First-principles data

amorphous SiO2 surface with an OH density of 4.1 nm⁻², reaction MoF6 → MoF5* + F* at a full inhibitor layer of butylphosphonic acid (bound by BuPO3H2 + OH* → PC4H10O3* + H2O; 3.4 per nm²), 10 Pa gas pressure, 1.45 nm² cell / transition-state theory on rev-vdW-DF2//r2SCAN+rVV10 (remark: not checked against measurements; an unconfirmed saddle; one patch of a glass that a learned potential made; the slab has a lower form; with estimated vibrations) / log10[k(400 °C)/s⁻¹] for the adsorbed precursor state reacting -0.2
SiClI3 on Si-terminated CoSi2(111) / detailed balance with unit sticking on rev-vdW-DF2 (remark: this method missed its lab check on binding energies) / log10 of the desorption rate constant in s⁻¹ at 200 °C 10.7 / log10 of the desorption rate constant in s⁻¹ at 300 °C 11.8 / log10 of the desorption rate constant in s⁻¹ at 400 °C 12.5
the aqueous equilibrium [Sn(OH)3(H2O)3]⁺ ⇌ [Sn(OH)4(H2O)2] + H⁺ / ωB97M-V/C-PCM//B3LYP-D4 with no outer waters and a literature proton hydration energy (remark: the same calculation in ωB97M-V/SMD missed its lab check) / negative base-10 logarithm of the acid dissociation constant at 25 °C -3.4
the gas-phase reaction TiCp(OiPr)3 → TiCp(OH)(OiPr)2 + propene / transition-state theory on ωB97M(2)//PBE0-D3(BJ) (remark: not checked against measurements) / base-10 logarithm of the high-pressure limiting rate constant (in s⁻¹) at 200 °C -13.6 / base-10 logarithm of the high-pressure limiting rate constant (in s⁻¹) at 300 °C -8.9 / base-10 logarithm of the high-pressure limiting rate constant (in s⁻¹) at 400 °C -5.5
CH2NH adsorbed on Al-terminated γ-TiAl(110) / rev-vdW-DF2 / intra-adsorbate C–N bond length 1.44 Å / intra-adsorbate N–H bond length 1.02 Å
diamond cubic Si [Fd-3m], interstitial Zn, net spin 1 μB at charge +1 and 0 μB at charge 0 / HSE06 (remark: such values missed their lab check) / E(q = +1, Req of q = 0) − E(q = +1, Req of q = +1) 0.01 eV / Huang-Rhys parameter for charge state +1, from the relaxed geometry of charge state 0 0.29 / ħΩ (charge +1, +1/0 configuration coordinate) 34 meV / E(q = 0, Req of q = +1) − E(q = 0, Req of q = 0) 0.01 eV / Huang-Rhys parameter for charge state 0, from the relaxed geometry of charge state +1 0.29 / ħΩ (charge 0, +1/0 configuration coordinate) 34 meV
O at the Ir(111)/TaN(0001) coincidence interface with N-terminated WC-type TaN, one impurity atom per 1.02 nm², near-coincidence match of 16:13 surface cells, in-plane rotation 13.9°, misfit accommodated by straining TaN 2.7% and 2.7% / r2SCAN (remark: not checked against measurements; an idealized interface, with no sites tried inside the TaN; the fracture surfaces are metastable; the host has moments that may be an artifact) / E_seg,FS (solute, bulk Ir substitutional site to TaN fracture surface, negative if bound) -5.52 eV
Cu2O(100) surface bearing 5.6 bridging OH groups per nm², representing the native oxide of copper, TiCl4 adsorbed, 1.43 nm² of surface per supercell / r2SCAN+rVV10 (remark: not checked against measurements; includes a rearrangement of the surface) / energy change on adsorption of the intact molecule (negative if bound) -1.32 eV
first transition state for Si-O bond cleavage by F⁻ in the SiO2 cluster model Si(OH)3-OSiH3 in water, 4 further explicit waters, etchant at 1 mol/L, associative path; at this point: Si-F forms / B3LYP-D4/C-PCM / internuclear distance of the scissile Si–O bond to the leaving group 1.666 Å / magnitude of the imaginary vibrational frequency 163 1/cm / Si···F distance for the bond being formed 2.193 Å / entering group–reaction centre–leaving group angle 177 °
gaseous MoO2(NH2), name: amidodioxomolybdenum / binary-encounter-Bethe (BEB) theory on Hartree-Fock orbitals with an ωB97M-V threshold (remark: not checked against measurements; Hartree-Fock's electronic state may differ from DFT's) / kiz (Maxwellian, Te = 2 eV) 1.6e-16 m³/s / kiz (Maxwellian, Te = 3 eV) 1.3e-15 m³/s / kiz (Maxwellian, Te = 5 eV) 9.3e-15 m³/s / kiz (Maxwellian, Te = 10 eV) 5.3e-14 m³/s
third transition state in the aqueous cleavage of the B-O bond of BF2-OSi(OH)3 (a cluster model of borosilicate glass) by water (helped by H3PO4), 3 further explicit waters, etchant at 1 mol/L, associative path; at this point: B-O breaks / ωB97M-V/SMD//B3LYP-D4 / B(central)–O(leaving) Wiberg index 0.19 / intrinsic atomic orbital (IAO) charge on the B center 1.10 e / intrinsic atomic orbital (IAO) charge of the departing oxygen -0.86 e
a-InGaZnO4 obtained at a quenching rate of 270 K ps⁻¹, O atom (bonded to 4 In at 2.11 to 2.39 Å), no defects, quench #3 / r2SCAN (remark: such values missed their lab check; a learned potential made the glass; the sign means little, as η is near 1) / ¹⁷O NMR quadrupolar coupling parameter C_Q 2.49 MHz / asymmetry parameter η of the electric field gradient tensor 0.93